Calculated properties

Compound & Theory & Reversible work per unit area to separate the interface into two free surfaces [J m-2] & Work of adhesion (capped at twice the metal surface energy) [J m-2] & Young contact angle θ_Y [degrees] & Separation between the metal and substrate slabs [angstrom] \\
\hline
Al-terminated 312 MAX-type Ti₃AlC₂(0001) covered by Sr(111) & r2SCAN+rVV10 & 1.51 & 0.86 & 0 & 2.67 \\